According to PBE+D3(BJ), Bi2Sb2Se3Te3 (space group R3m) has a calculated smallest direct gap of 0.216 eV. At the PBEsol level, SrMgTi2O6 (space group I-42m) shows a calculated smallest direct gap of 2.231 eV. According to r2SCAN, AuIn2Sn2Sb (space group R3m) (+1.2% biaxial strain in the (0001) plane) has an a of 4.576 Å, a cell parameter along the c axis of 27.91 Å, a calculated density of 7.736 g/cm3, a nearest-neighbor distance averaged over all atoms of 2.895 Å, a shortest center-to-vertex distance in the Sn coordination polyhedron of 2.804 Å and a longest Sn–neighbour distance in the first coordination sphere of 3.378 Å. At the PET-OMat-S (machine-learned potential) level, TaNbC2 (space group P-6m2) (+2% uniaxial deformation along [11-20]) shows an E(ε) − E(0) of 0.697 meV/atom and a uniaxial stress (+ tensile, − compressive) of 1.048 GPa. According to PET-OMAD-S+D3(BJ) (machine-learned potential), GeSbSe (space group Pnna) has a cell volume per atom of 26.6 Å^3/atom. According to r2SCAN, Pb2MgSSe2 (space group Immm) has a calculated smallest direct gap of 1.410 eV. According to LDA, VWTi2O8 (space group Pmmm) has a net spin moment of 0.10 μB/atom. In experiments on unstrained AlSb (F-43m), the electronic permittivity is 10.2 (optical dielectric constant). According to PBEsol, wurtzite AlSb (space group P63mc) ((10-10) plane strained biaxially by -1.5%) (remark: doubtful) has an average high-frequency dielectric constant of 11.60.